First-principles data

Crystal  Case  Functional  Remark  Initial-state ΔBE(Ga 1s) vs. the Ga mean in the defect-free film [eV]  Initial-state Ga 1s core-level binding energy shift relative to the same atom in the defect-free structure [eV]
amorphous mixed oxide of indium, gallium and zinc in the atomic proportions 1:4:1  Ga atom (bonded to 4 O; 2.69 Å from the defect) at interstitial H (charge -1; as a hydroxyl; nearest metals Ga at 2.4 Å, Ga at 2.7 Å, In at 2.8 Å, In at 3.0 Å and Ga at 3.1 Å)  DFT (r2SCAN)  not checked against measurements; a learned potential made the glass; metals trap two of the electrons, and in HSE06 such forms are almost never as stable as charge +1; without the cell's charged background, about 0.2 eV higher per unit of positive charge; with the core hole its sign may differ  0.10  0.04
amorphous gallium-zinc oxide (1:1 Ga:Zn)  Ga atom (bonded to 4 O; 3.66 Å from the defect) at an O vacancy (charge +2; the missing O was bonded to 2 Ga and 1 Zn; nearest metals Ga at 2.0 Å, Ga at 2.4 Å, Zn at 2.7 Å, Ga at 3.5 Å and Ga at 3.7 Å)  DFT (r2SCAN)  not checked against measurements; a learned potential made the glass; without the cell's charged background, about 0.2 eV higher per unit of positive charge; with the core hole its sign may differ  0.64  0.53
amorphous mixed oxide of indium, gallium and zinc in the atomic proportions 2:3:1  Ga atom (bonded to 4 O; 3.29 Å from the defect) at an O vacancy holding two H (charge +2; as one H on metal and a hydroxyl; the missing O was bonded to 1 In, 2 Ga and 1 Zn; nearest metals Ga at 1.8 Å, Ga at 2.3 Å, In at 2.4 Å, Zn at 2.8 Å and Ga at 3.4 Å)  DFT (r2SCAN)  not checked against measurements; a learned potential made the glass; without the cell's charged background, about 0.2 eV higher per unit of positive charge; with the core hole its sign may differ  0.31  0.17
amorphous In-Ga oxide (In:Ga = 1:5)  Ga atom (bonded to 4 O; 2.98 Å from the defect) at interstitial H (charge -1; as a hydroxyl; nearest metals Ga at 2.4 Å, Ga at 2.5 Å, In at 2.6 Å, Ga at 3.0 Å and Ga at 3.1 Å)  DFT (r2SCAN)  not checked against measurements; a learned potential made the glass; metals trap two of the electrons, and in HSE06 such forms are almost never as stable as charge +1; without the cell's charged background, about 0.2 eV higher per unit of positive charge; with the core hole its sign may differ  0.20  -0.04
amorphous mixed oxide of indium, gallium and zinc in the atomic proportions 2:1:2  Ga atom (bonded to 4 O; 3.24 Å from the defect) at an O vacancy with one H 3.5 Å away (charge -1; as H on metal; the missing O was bonded to 1 In, 1 Ga and 1 Zn; the metals nearest to the vacant site are Zn at 1.7 Å, In at 1.9 Å, In at 2.4 Å, Zn at 3.3 Å and In at 3.4 Å)  DFT (r2SCAN)  not checked against measurements; a learned potential made the glass; it may ionize in a larger cell; metals trap two of the electrons, and in HSE06 such forms are almost never as stable as charge +1; without the cell's charged background, about 0.2 eV higher per unit of positive charge; with the core hole its sign may differ  0.43  0.12
amorphous gallium-zinc oxide (1:2 Ga:Zn)  Ga atom (bonded to 5 O; to 4 O without the defect; 3.66 Å from the defect) at an O vacancy (charge 0; the missing O was bonded to 1 Ga and 2 Zn; nearest metals Zn at 1.3 Å, Ga at 1.6 Å, Zn at 1.7 Å, Zn at 3.4 Å and Ga at 3.5 Å)  DFT (r2SCAN)  not checked against measurements; a learned potential made the glass; with the core hole its sign may differ  0.13  -0.05
amorphous In-Ga-Zn oxide (In:Ga:Zn = 3:1:1)  Ga atom (bonded to 5 O; to 4 O without the defect; 3.27 Å from the defect) at an O vacancy with one H 3.9 Å away (charge -1; as H on metal; the missing O was bonded to 2 In and 1 Zn; the metals nearest to the vacant site are Ga at 1.1 Å, Zn at 1.8 Å, Zn at 2.0 Å, In at 3.3 Å and Zn at 3.4 Å)  DFT (r2SCAN)  not checked against measurements; a learned potential made the glass; it may ionize in a larger cell; metals trap two of the electrons, and in HSE06 such forms are almost never as stable as charge +1; without the cell's charged background, about 0.2 eV higher per unit of positive charge; with the core hole its sign may differ  0.39  0.00
a-Ga2O3  Ga atom (bonded to 5 O; to 6 O without the defect; 3.78 Å from the defect) at an O vacancy (charge 0; the missing O was bonded to 4 Ga; nearest metals Ga at 2.0 Å, Ga at 2.1 Å, Ga at 2.3 Å, Ga at 2.3 Å and Ga at 3.1 Å)  DFT (r2SCAN)  not checked against measurements; a learned potential made the glass; with the core hole its sign may differ  -0.39  0.36